Calculated properties

o-hafnium oxide (Pca21), W incorporated on the Hf sublattice, charge -1, spin 3/2, about C1 symmetry, nucleus: W with 6 O at 2.07 to 2.23 Å, part of the defect and with the most spin by DD-PBE0 on HSE06 geometries (remark: transition-metal guests' couplings missed their lab check; much of the isotropic part may be the PAW potential's error; the PAW potential made test molecules' isotropic parts too large; the electron may be partly the host's own; the orbital term is left out, and may be large; the isotropic part lacks core polarization) => ¹⁸³W isotropic hyperfine coupling constant -166 MHz
gas-phase insertion Mo((CH3)3CN)2Cl2 + SiCl2 → Mo((CH3)3CN)2(SiCl3)Cl by ωB97X-D3(BJ) => entropy change of the reaction at 298 K and 1 bar -183.2 J/(mol K), zero-point energy correction to the reaction enthalpy 6.5 kJ mol⁻¹
restructured low-cristobalite SiO2(101) carrying NH2, after exchanging 2.5 NH2 nm⁻² for F, reaction NH2(surface) + 1/2 F2(g) → F(surface) + 1/2 N2(g) + H2(g), surface unit cell of 1.63 nm² by RPBE//r²SCAN+rVV10 (remark: not checked against measurements; the surface is metastable, as it has a lower form) => coverage-averaged reaction energy, 0 → this coverage -2.83 eV
tantalum hemicarbide (Ta2C) (P-3m1), Cr diffusion via vacancies, substitutional on the Ta site, paired with V_Ta by optB86b-vdW on r²SCAN geometries (remark: not checked against measurements) => solute–vacancy binding energy (positive = attractive) 0.13 eV
c-silicon, Zn–Cu complex (Zn_{Si}–Cu_{i}), μ_tot(q = 0) = 1 μB, μ_tot(q = -1) = 0 μB by r²SCAN + one-dimensional multiphonon theory with HSE06 coupling (remark: from an extrapolated curve; other routes probably dominate; such values missed their lab check badly, and real capture can be far faster) => electron trapping cross-section at room temperature, direct multiphonon mechanism, trap charge 0 before capture 9.4e-24 cm²
A-lanthanum oxide, N–Y complex (N_{O}–Y_{La}), charge -1, on the O site with 6 La at 2.73 Å, atom: N with 1 Y at 2.60 Å, 5 La at 2.64 to 2.79 Å and 6 O at 3.10 to 3.23 Å, part of the defect by r²SCAN ΔSCF (remark: such values missed their lab check) => N 1s BE shift referenced to the nitrogen-on-oxygen defect with charge -1 -0.14 eV, initial-state term of ΔE_B(N 1s) (reference: N on the O site, defect charge -1) 0.04 eV, final-state contribution to the N 1s core-level shift relative to N on the O site in charge state -1 -0.18 eV
second intermediate (IM2) in the aqueous-phase, NH3-promoted hydrolysis of the Si-N bond of silicon nitride modeled as the cluster Si(NH2)(OH)2-NH2, 3 further explicit waters, etchant at 1 mol/L, associative path; at this point: adduct by ωB97M-V/SMD//B3LYP-D4 => Wiberg bond index (WBI) for the Si-N bond to the departing group 0.39, q_IAO(central Si) 1.81 e, intrinsic atomic orbital (IAO) charge of the departing nitrogen -0.76 e
the reaction CH2C(CH)CH2* → CH2C(C)CH2* + H* on Al-terminated Ni2Al3(10-11) by optB88-vdW//rev-vdW-DF2 (remark: not checked against measurements) => reaction energy at infinite separation of the adsorbed species 0.14 eV
gaseous Mo(MeCp)(CO)(NO), name: carbonyl(methylcyclopentadienyl)(nitrosyl)molybdenum by G0W0@ωB97X-D3(BJ)//ωB97X-D3(BJ) (remark: not checked against measurements) => electron binding energy of occupied level 7, numbered downward from the highest with degenerate levels taken together 14.0 eV, electron binding energy of occupied level 8, numbered downward from the highest with degenerate levels taken together 14.4 eV, electron binding energy of occupied level 9, numbered downward from the highest with degenerate levels taken together 14.7 eV, electron binding energy of occupied level 10, numbered downward from the highest with degenerate levels taken together 14.8 eV, electron binding energy of occupied level 11, numbered downward from the highest with degenerate levels taken together 14.8 eV, electron binding energy of occupied level 12, numbered downward from the highest with degenerate levels taken together 15.1 eV
aluminum antimonide (AlSb) (F-43m), Si incorporated on the Al sublattice, charge state -1, Si relaxed off-center, resembling an interstitial–vacancy pair, free-carrier scattering neglected by PBEsol (partly with r²SCAN force constants) + T-matrix and Boltzmann transport (remark: the same calculation in r2SCAN missed its lab check on dopants that give free carriers; the defect's scattering is probably a little low; from a small supercell, whose images affect the defect strongly) => critical defect concentration for a 10% drop in κ_L at room temperature 2e+18 cm⁻³, critical defect concentration for a 50% drop in κ_L at room temperature 3.4e+19 cm⁻³
aqueous cleavage of the Si-O bond of Si(OSiH3)2(SiH3)-OSiH3 (a cluster model of silicon's native oxide) by H3PO4, associative attack at 1 molar etchant, with 3 more water molecules included explicitly by ωB97M-V/SMD//B3LYP-D4 (remark: this method missed its lab check) => activation free energy at 25 °C (largest rise from the reactants or any earlier minimum) 76.5 kJ mol⁻¹, log10 of the Eyring rate constant per bond (s⁻¹) at 25 °C and 1 M etchant -0.6, log k_2 (Eyring, per bond, k_2 in M⁻¹ s⁻¹, 25 °C, infinite dilution) -0.6
amorphous Al2O3 with 7.2 F atoms/nm², surface Al atom (bonded to F and 4 O, and to I of the adsorbate; 1.9 Å below the adsorbate-free surface's top heavy atom) beside intact adsorbed SiH2I2, surface coverage 0.90 nm⁻² by PBEsol ΔSCF on r²SCAN+rVV10 geometries (remark: its lab check passed, but had no case like this; one small patch, and a learned potential made the glass; the surface is metastable, as it has a lower form; its calibration, in a metal, may not carry over) => Al 2p3/2 binding energy (referenced to the vacuum level of the adsorbate-free surface, calibrated to one measured line) 81.44 eV